Computed values

Crystal; Symmetry; Case; Functional; Remark; Highest zone-center phonon [cm-1]
Sr2SiF8; C2/m; +1% uniaxial strain parallel to [001]; HSE06; without LO-TO splitting; 812
Zn3Hg2Se4Te; R3m; -; SevenNet-l3i5+D3(BJ) (machine-learned potential); without LO-TO splitting; 216
Li2HgSnSeTe3; Cm; -; PET-OMat-S (machine-learned potential); without LO-TO splitting; 340
GaRb2F5; P4/mmm; -; HISS; without LO-TO splitting; 532
SnZrScN; P-6m2; -; SevenNet-0 (machine-learned potential); without LO-TO splitting; 425
NbFr2SeCl5; I4mm; -; PET-MAD-S 1.6 (machine-learned potential); without LO-TO splitting; 342
CuRuAl2; Fm-3m; lattice parameters set to Ti2RuCu values; PBEsol; without LO-TO splitting; 283
BiFeLa3; R3m; +2% biaxial strain in (0001), no Poisson relaxation; HSE06; without LO-TO splitting; 140
ordered HgSe0.75S0.25; Amm2; 4 GPa; SG4; without LO-TO splitting; 281
CdCuAgSiTe4; I-4; biaxial ε∥ = +1%, (110) plane; r²SCAN; without LO-TO splitting; 341
KHBr2; R-3m; on the lattice of KHCl2; HSE06; without LO-TO splitting; 957
Bi2SnCdK2; P3m1; -; HISS; without LO-TO splitting; 156
ScZrY2P2; Immm; +1.6% biaxial strain in (001), no Poisson relaxation; HSE06; without LO-TO splitting; 265
Si3C; Imm2; biaxial ε∥ = -1.5%, (001) plane; PBEsol; without LO-TO splitting; 665
Zn4BeSeTe4; Imm2; biaxial ε∥ = -0.75%, (001) plane; r²SCAN; without LO-TO splitting; 443
Au2ScMgSi2; P-6m2; -; r²SCAN; without LO-TO splitting; 337
SbNO; Cc; -; PET-MAD-S 1.6 (machine-learned potential); without LO-TO splitting; 894
Hf2NbC3; P-3m1; +1.6% uniaxial strain along [0001], other dimensions held; HSE06; without LO-TO splitting; 655
BeKP; P6_3/mmc; -; r²SCAN; without LO-TO splitting; 602
VNbHfN3; P312; -; PBEsol; without LO-TO splitting; 628
Mg4VSbAs6; Cm; on the lattice of Mg4VPAs6; r²SCAN; without LO-TO splitting; 364
InGaAlP3; Cc; -; PBEsol; without LO-TO splitting; 433
AlGaPSb; R3m; -; PET-MAD-S 1.6 (machine-learned potential); without LO-TO splitting; 371
InFrO2; I-42d; -2% uniaxial strain parallel to [100]; r²SCAN; without LO-TO splitting; 693